First-principles data

Formula; Theory; Bond length r(Zr–N) (reactant 1, reacting bond) [Å]; Mayer bond order of the first reactant's reacting zirconium–nitrogen bond; First reactant's Hirshfeld charge on zirconium [e]; Bond distance d(H–O) (reactant 2, reacting bond) [Å]; H-O Mayer BO (reacting bond, reactant 2)
gas-phase reaction Zr(N(CH3)2)4 + CH3OH → Zr(N(CH3)2)3(CH3O) + HN(CH3)2; ωB97X-D3(BJ); 2.05; 0.90; 0.67; 0.96; 0.98